DFT results

Crystal	Case	Theory	Remark	Result
non-crystalline In$_2$O$_3$	In atom (bonded to 5 O; 3.18 Å from the defect) at interstitial H (charge -1; as a hydroxyl; nearest metals In at 2.6 Å, In at 2.7 Å, In at 2.9 Å, In at 3.2 Å and In at 3.2 Å)	HSE06 on r²SCAN geometries	such values missed their lab check, which had only other elements; a learned potential made the glass; metals trap two of the electrons, and in HSE06 such forms are almost never as stable as charge +1; includes a lasting rearrangement of the glass	¹¹⁵In NQCC (C_Q) 116 MHz
amorphous In-Ga oxide (In:Ga = 2:1)	In atom (bonded to 5 O; 3.95 Å from the defect) at interstitial H (charge -1; as a hydroxyl; nearest metals Ga at 2.3 Å, Ga at 2.4 Å, In at 2.6 Å, In at 2.8 Å and Ga at 3.0 Å)	r²SCAN	such values missed their lab check, which had only other elements; a learned potential made the glass; it may ionize in a larger cell; metals trap two of the electrons, and in HSE06 such forms are almost never as stable as charge +1; includes a lasting rearrangement of the glass; the sign means little, as η is near 1	¹¹⁵In NQCC (C_Q) -348 MHz; asymmetry parameter η of the electric field gradient tensor 0.90
amorphous oxide with a metal composition of In:Ga:Zn = 5:1:3	In atom (bonded to 5 O; to 6 O without the defect; 2.87 Å from the defect) at interstitial H (charge +1; as a hydroxyl; nearest metals Ga at 2.3 Å, In at 2.5 Å, Ga at 2.8 Å, In at 2.9 Å and Zn at 3.0 Å)	HSE06 on r²SCAN geometries	such values missed their lab check, which had only other elements; a learned potential made the glass; includes a lasting rearrangement of the glass	¹¹⁵In NQCC (C_Q) 254 MHz
amorphous InGaO_x (In/Ga = 3/1)	In atom (bonded to 5 O; to 6 O without the defect; 3.83 Å from the defect) at interstitial H (charge +1; as a hydroxyl; nearest metals Ga at 2.2 Å, In at 2.6 Å, In at 3.0 Å, Ga at 3.1 Å and In at 3.2 Å)	LAK on r²SCAN geometries	such values missed their lab check, which had only other elements; a learned potential made the glass	¹¹⁵In NQCC (C_Q) 209 MHz
amorphous In-Ga-Zn oxide (In:Ga:Zn = 3:1:1)	In atom (bonded to 5 O at 2.11 to 2.22 Å), defect-free, quenched sample 8	r²SCAN with semicore states	such values missed their lab check, which had only other elements; a learned potential made the glass; the sign means little, as η is near 1	¹¹⁵In NQCC (C_Q) -250 MHz
amorphous oxide with a metal composition of In:Ga:Zn = 1:4:1	In atom (bonded to 6 O; 2.52 Å from the defect) at an O vacancy (charge +2; the missing O was bonded to 1 In and 3 Ga; nearest metals Ga at 2.1 Å, Ga at 2.2 Å, Ga at 2.3 Å, In at 2.5 Å and Ga at 3.1 Å)	LAK on r²SCAN geometries	such values missed their lab check, which had only other elements; a learned potential made the glass; includes a lasting rearrangement of the glass	¹¹⁵In NQCC (C_Q) 192 MHz
amorphous oxide with a metal composition of In:Ga:Zn = 2:3:1	In atom (bonded to 6 O; 2.64 Å from the defect) at interstitial H (charge +1; as a hydroxyl; nearest metals Ga at 2.5 Å, In at 2.6 Å, Ga at 2.7 Å, In at 2.9 Å and Ga at 2.9 Å)	LAK on r²SCAN geometries	such values missed their lab check, which had only other elements; a learned potential made the glass; the sign means little, as η is near 1	¹¹⁵In NQCC (C_Q) -345 MHz
amorphous InZnO_x (In/Zn = 5/1)	In atom (bonded to 6 O at 2.12 to 2.32 Å), non-defective cell, melt-quench realization 4	r²SCAN with semicore states	such values missed their lab check, which had only other elements; a learned potential made the glass	¹¹⁵In NQCC (C_Q) 210 MHz
amorphous In-Zn oxide (In:Zn = 2:1)	In atom (bonded to 6 O; to 5 O without the defect; 2.95 Å from the defect) at an O vacancy (charge +2; the missing O was bonded to 3 In; nearest metals In at 1.9 Å, In at 2.2 Å, In at 2.5 Å, In at 3.0 Å and In at 3.2 Å)	HSE06 on r²SCAN geometries	such values missed their lab check, which had only other elements; a learned potential made the glass	¹¹⁵In NQCC (C_Q) 152 MHz
amorphous oxide with a metal composition of In:Ga:Zn = 3:2:1	In atom (bonded to 5 O; to 6 O without the defect; 2.50 Å from the defect) at an O vacancy (charge +2; the missing O was bonded to 4 In; nearest metals In at 2.2 Å, In at 2.4 Å, In at 2.5 Å, In at 2.5 Å and In at 3.0 Å)	r²SCAN	such values missed their lab check, which had only other elements; a learned potential made the glass	¹¹⁵In NQCC (C_Q) -294 MHz; asymmetry parameter η of the electric field gradient tensor 0.07
amorphous oxide with a metal composition of In:Ga:Zn = 10:1:1	In atom (with a share of the trapped electrons; neighbours O at 2.08, 2.11, 2.14 and 2.30 Å; nearest metal In at 2.86 Å; 1.54 Å from the defect) at an O vacancy (charge 0; the missing O was bonded to 4 In; nearest metals In at 1.5 Å, In at 1.9 Å, In at 2.4 Å, In at 2.6 Å and In at 3.7 Å)	r²SCAN	such values missed their lab check, which had only other elements; a learned potential made the glass; includes a lasting rearrangement of the glass	¹¹⁵In NQCC (C_Q) -103 MHz; asymmetry parameter η of the electric field gradient tensor 0.40
amorphous oxide with a metal composition of In:Ga:Zn = 4:1:1	In atom (bonded to 5 O at 2.02 to 2.23 Å), non-defective cell, melt-quench realization 6	r²SCAN with semicore states	such values missed their lab check, which had only other elements; a learned potential made the glass; the sign means little, as η is near 1	¹¹⁵In NQCC (C_Q) -174 MHz
amorphous oxide with a metal composition of In:Ga:Zn = 1:1:2	In atom (bonded to 6 O at 2.11 to 2.32 Å), non-defective cell, melt-quench realization 7	LAK on r²SCAN geometries	such values missed their lab check, which had only other elements; a learned potential made the glass	¹¹⁵In NQCC (C_Q) 195 MHz
amorphous InGaO_x (In/Ga = 1/5)	In atom (bonded to 5 O; 2.50 Å from the defect) at an O vacancy (charge +2; the missing O was bonded to 2 In and 2 Ga; nearest metals Ga at 1.7 Å, Ga at 2.2 Å, In at 2.5 Å, In at 2.9 Å and Ga at 3.1 Å)	r²SCAN	such values missed their lab check, which had only other elements; a learned potential made the glass; includes a lasting rearrangement of the glass	¹¹⁵In NQCC (C_Q) 177 MHz; asymmetry parameter η of the electric field gradient tensor 0.31
amorphous InZnO_x (In/Zn = 1/1)	In atom (neighbours O at 2.10, 2.15, 2.18, 2.24 and 2.62 Å; H at 1.82 Å; nearest metal In at 3.26 Å; 1.82 Å from the defect) at an O vacancy holding one H (charge -1; as H on metal; the missing O was bonded to 1 In and 3 Zn; nearest metals Zn at 2.2 Å, Zn at 2.2 Å, Zn at 2.2 Å, In at 2.3 Å and Zn at 2.7 Å)	r²SCAN	such values missed their lab check, which had only other elements; a learned potential made the glass; it may ionize in a larger cell; metals trap two of the electrons, and in HSE06 such forms are almost never as stable as charge +1	¹¹⁵In NQCC (C_Q) -164 MHz; asymmetry parameter η of the electric field gradient tensor 0.67
amorphous InZnO_x (In/Zn = 1/2)	In atom (bonded to 6 O; 2.78 Å from the defect) at interstitial H (charge -1; as a hydroxyl; nearest metals Zn at 2.5 Å, Zn at 2.7 Å, In at 2.8 Å, Zn at 2.8 Å and In at 3.1 Å)	r²SCAN	such values missed their lab check, which had only other elements; a learned potential made the glass; it may ionize in a larger cell; metals trap two of the electrons, and in HSE06 such forms are almost never as stable as charge +1; includes a lasting rearrangement of the glass	¹¹⁵In NQCC (C_Q) -71 MHz; asymmetry parameter η of the electric field gradient tensor 0.65
amorphous InZnO_x (In/Zn = 1/5)	In atom (bonded to 5 O; 3.86 Å from the defect) at an O vacancy with one H 2.7 Å away (charge -1; as H on metal; the missing O was bonded to 4 Zn; the metals nearest to the vacant site are Zn at 1.6 Å, Zn at 1.7 Å, Zn at 1.7 Å, Zn at 2.8 Å and Zn at 3.1 Å)	r²SCAN	such values missed their lab check, which had only other elements; a learned potential made the glass; metals trap two of the electrons, and in HSE06 such forms are almost never as stable as charge +1	¹¹⁵In NQCC (C_Q) 171 MHz; asymmetry parameter η of the electric field gradient tensor 0.83
amorphous oxide with a metal composition of In:Ga:Zn = 2:1:3	In atom (bonded to 6 O; 2.69 Å from the defect) at interstitial H (charge +1; as a hydroxyl; nearest metals Zn at 2.5 Å, Zn at 2.5 Å, Zn at 2.6 Å, In at 2.7 Å and In at 3.2 Å)	r²SCAN	such values missed their lab check, which had only other elements; a learned potential made the glass; includes a lasting rearrangement of the glass	¹¹⁵In NQCC (C_Q) 292 MHz; asymmetry parameter η of the electric field gradient tensor 0.32
amorphous InGaZnO4 of low density (4.75 g/cm³)	In atom (with a share of the trapped electrons; neighbours O at 2.14, 2.22 and 2.27 Å; nearest metal Ga at 3.00 Å; 1.71 Å from the defect) at an O vacancy holding one H (charge -1; as H on metal; the missing O was bonded to 2 In, 1 Ga and 1 Zn; nearest metals In at 1.7 Å, Ga at 2.0 Å, In at 2.4 Å, Zn at 2.7 Å and Zn at 3.4 Å)	HSE06 on r²SCAN geometries	such values missed their lab check, which had only other elements; a learned potential made the glass; it may ionize in a larger cell; metals trap two of the electrons, and in HSE06 such forms are almost never as stable as charge +1; the sign means little, as η is near 1	¹¹⁵In NQCC (C_Q) 327 MHz; asymmetry parameter η of the electric field gradient tensor 0.94
amorphous oxide with a metal composition of In:Ga:Zn = 5:1:6	In atom (bonded to 4 O and 1 H; to 5 O without the defect; 2.09 Å from the defect) at an O vacancy holding one H (charge +1; as H on metal; the missing O was bonded to 2 In and 2 Zn; nearest metals Zn at 2.0 Å, In at 2.1 Å, In at 2.1 Å, Ga at 3.7 Å and Ga at 3.7 Å)	LAK on r²SCAN geometries	such values missed their lab check, which had only other elements; a learned potential made the glass; includes a lasting rearrangement of the glass	¹¹⁵In NQCC (C_Q) -168 MHz
amorphous oxide with a metal composition of In:Ga:Zn = 3:1:2	In atom (with a share of the trapped electrons; neighbours O at 2.17, 2.26, 2.30 and 2.36 Å; nearest metal Zn at 2.75 Å; 2.96 Å from the defect) at interstitial H (charge -1; as a hydroxyl; nearest metals In at 2.5 Å, In at 2.6 Å, Zn at 2.6 Å, Zn at 2.7 Å and Zn at 2.7 Å)	r²SCAN	such values missed their lab check, which had only other elements; a learned potential made the glass; metals trap two of the electrons, and in HSE06 such forms are almost never as stable as charge +1; includes a lasting rearrangement of the glass	¹¹⁵In NQCC (C_Q) -238 MHz; asymmetry parameter η of the electric field gradient tensor 0.84